DFT results

Compound; Symmetry; Functional; Result
K2Np3O14Se2; P-1; r²SCAN+U; "K 3p orbital occupancy per atom 6.0; occupied K 3p band center relative to the valence band maximum -11.43 eV; Np 6d orbital occupancy per atom 1.6; occupied Np 6d band center relative to the valence band maximum -3.48 eV; Np 5f orbital occupancy per atom 3.6; occupied Np 5f band center relative to the valence band maximum -1.61 eV"
ordered Rb0.5K0.5HgCl3; C2/c; r²SCAN+rVV10; "Rb 4p orbital occupancy per atom 6.0; occupied Rb 4p band center relative to the valence band maximum -8.45 eV; K 3p orbital occupancy per atom 6.0; occupied K 3p band center relative to the valence band maximum -11.25 eV; Hg 5d orbital occupancy per atom 9.9; occupied Hg 5d band center relative to the valence band maximum -5.09 eV"
C11H13N2O2PS; P-1; r²SCAN+rVV10; "O 2p orbital occupancy per atom 4.6; occupied O 2p band center relative to the valence band maximum -3.97 eV; N 2p orbital occupancy per atom 3.7; occupied N 2p band center relative to the valence band maximum -5.40 eV; S 3p orbital occupancy per atom 4.6; occupied S 3p band center relative to the valence band maximum -1.42 eV"
ordered ScPdGa1.5Al0.5; Cm; r2SCAN meta-GGA; "Sc 3d orbital occupancy per atom 1.8; DOS-weighted average of E − EF over occupied Sc 3d states -1.90 eV; Pd 4d orbital occupancy per atom 9.2; DOS-weighted average of E − EF over occupied Pd 4d states -3.85 eV; Ga 4s orbital occupancy per atom 1.1; DOS-weighted average of E − EF over occupied Ga 4s states -6.85 eV"
Ba2ZnV2O8; P21/c; r2SCAN meta-GGA; "O 2p orbital occupancy per atom 5.0; occupied O 2p band center relative to the valence band maximum -1.68 eV"
BMnNiO4; Pc; r²SCAN+U; "Ni 3d orbital occupancy per atom 8.2; occupied Ni 3d band center relative to the valence band maximum -3.19 eV; Mn 3d orbital occupancy per atom 4.9; occupied Mn 3d band center relative to the valence band maximum -4.19 eV; B 2p orbital occupancy per atom 1.0; occupied B 2p band center relative to the valence band maximum -6.21 eV"
Rb3Mn2Br8; R-3m; r²SCAN+U+rVV10; "Rb 4p orbital occupancy per atom 6.0; DOS-weighted average of E − EF over occupied Rb 4p states -9.76 eV; Mn 3d orbital occupancy per atom 5.2; DOS-weighted average of E − EF over occupied Mn 3d states -3.21 eV; Br 4p orbital occupancy per atom 5.6; DOS-weighted average of E − EF over occupied Br 4p states -1.71 eV"
Cl5O6Si2Sm3; C2/m; r2SCAN meta-GGA; "Sm 5d orbital occupancy per atom 1.2; occupied Sm 5d band center relative to the valence band maximum -2.11 eV; Si 3p orbital occupancy per atom 0.9; occupied Si 3p band center relative to the valence band maximum -4.32 eV; O 2p orbital occupancy per atom 5.1; occupied O 2p band center relative to the valence band maximum -2.46 eV"
Ga2Pd5Pt; Pbam; r2SCAN meta-GGA; "Ga 4p orbital occupancy per atom 2.0; DOS-weighted average of E − EF over occupied Ga 4p states -4.02 eV"
Ta4Ge2C; Pbam; r2SCAN meta-GGA; "Ta 5d orbital occupancy per atom 4.0; DOS-weighted average of E − EF over occupied Ta 5d states -2.86 eV; Ge 4s orbital occupancy per atom 1.3; DOS-weighted average of E − EF over occupied Ge 4s states -9.55 eV; Ge 4p orbital occupancy per atom 2.9; DOS-weighted average of E − EF over occupied Ge 4p states -3.71 eV"
LiTc2Br8; P1; r²SCAN+rVV10; "Tc 4d orbital occupancy per atom 5.5; occupied Tc 4d band center relative to the valence band maximum -3.19 eV; Br 4p orbital occupancy per atom 5.3; occupied Br 4p band center relative to the valence band maximum -3.23 eV"
C14 TiZn2; P63/mmc; r2SCAN meta-GGA; "Ti 3d orbital occupancy per atom 3.1; DOS-weighted average of E − EF over occupied Ti 3d states -1.33 eV; Zn 3d orbital occupancy per atom 9.9; DOS-weighted average of E − EF over occupied Zn 3d states -7.56 eV"
Ag3Ba6Ge5; Cm; r2SCAN meta-GGA; "Ge 4p orbital occupancy per atom 3.7; DOS-weighted average of E − EF over occupied Ge 4p states -1.66 eV"
O9V4; Cmmm; r²SCAN+U; "V 3d orbital occupancy per atom 2.9; occupied V 3d band center relative to the valence band maximum -4.10 eV; O 2p orbital occupancy per atom 4.8; occupied O 2p band center relative to the valence band maximum -3.65 eV"
Au4Ga4Y3; Immm; r2SCAN meta-GGA; "Ga 4p orbital occupancy per atom 2.4; DOS-weighted average of E − EF over occupied Ga 4p states -3.17 eV"
Ag2AuHgI6; P1; r²SCAN+rVV10; "Ag 4d orbital occupancy per atom 9.9; occupied Ag 4d band center relative to the valence band maximum -3.29 eV; Hg 5d orbital occupancy per atom 10; occupied Hg 5d band center relative to the valence band maximum -7.10 eV; Au 5d orbital occupancy per atom 9.5; occupied Au 5d band center relative to the valence band maximum -3.83 eV"
B7RuSc3; Cmcm; r2SCAN meta-GGA; "Sc 3d orbital occupancy per atom 1.8; DOS-weighted average of E − EF over occupied Sc 3d states -2.94 eV; Ru 4d orbital occupancy per atom 7.0; DOS-weighted average of E − EF over occupied Ru 4d states -3.91 eV; B 2p orbital occupancy per atom 2.6; DOS-weighted average of E − EF over occupied B 2p states -4.48 eV"
C7H5Br2NS; P21/c; r²SCAN+rVV10; "C 2p orbital occupancy per atom 2.7; occupied C 2p band center relative to the valence band maximum -5.24 eV; H 1s orbital occupancy per atom 0.6; occupied H 1s band center relative to the valence band maximum -6.39 eV; N 2p orbital occupancy per atom 3.6; occupied N 2p band center relative to the valence band maximum -6.60 eV"
Ag2InRh; P4/mmm; r2SCAN meta-GGA; "In 5p orbital occupancy per atom 2.2; DOS-weighted average of E − EF over occupied In 5p states -3.76 eV"
SrPd2AuGe; P4/nmm; r2SCAN meta-GGA; "Ge 4p orbital occupancy per atom 3.2; DOS-weighted average of E − EF over occupied Ge 4p states -3.21 eV"
Co4GaV3; P4/mmm; r2SCAN meta-GGA; "V 3d orbital occupancy per atom 3.9; DOS-weighted average of E − EF over occupied V 3d states -2.11 eV; Co 3d orbital occupancy per atom 7.8; DOS-weighted average of E − EF over occupied Co 3d states -2.43 eV; Ga 4s orbital occupancy per atom 1.2; DOS-weighted average of E − EF over occupied Ga 4s states -7.85 eV"
Ga2PRh5; Pbam; r2SCAN meta-GGA; "Rh 4d orbital occupancy per atom 8.3; DOS-weighted average of E − EF over occupied Rh 4d states -2.75 eV; Ga 4s orbital occupancy per atom 1.1; DOS-weighted average of E − EF over occupied Ga 4s states -7.55 eV; Ga 4p orbital occupancy per atom 2.0; DOS-weighted average of E − EF over occupied Ga 4p states -4.12 eV"
Ga4Ni2Zr; Pnma; r2SCAN meta-GGA; "Ga 4p orbital occupancy per atom 2.2; DOS-weighted average of E − EF over occupied Ga 4p states -3.84 eV"
CrNi4Ru; C2/m; r2SCAN meta-GGA; "Cr 3d orbital occupancy per atom 5.1; DOS-weighted average of E − EF over occupied Cr 3d states -2.49 eV; Ni 3d orbital occupancy per atom 8.8; DOS-weighted average of E − EF over occupied Ni 3d states -2.19 eV; Ru 4d orbital occupancy per atom 7.4; DOS-weighted average of E − EF over occupied Ru 4d states -3.46 eV"